Simulation summary

According to r²SCAN ΔSCF on r²SCAN+rVV10 geometries, a surface Si atom (bonded to 3 Si, and to C of the adsorbate; 0.3 Å below the adsorbate-free surface's top heavy atom) beside reacted AlHMe2 (split into CH4Al (on Si) and CH3 (on Si)) on clean Si(100)-p(2×2) surface with asymmetric dimers (coverage 0.85 per nm²) (remark: its lab check passed, but had no case like this; other products may be lower) has a Si 2p3/2 BE (vs. E_vac of the adsorbate-free surface, one-point calibration to experiment) of 104.16 eV, an EB(Si 2p3/2) − EB(substrate Si 2p3/2) of -0.08 eV, an initial-state contribution to the substrate-referenced silicon 2p3/2 binding-energy shift of -0.28 eV and a Si 2p3/2 final-state shift vs. the substrate line of 0.20 eV.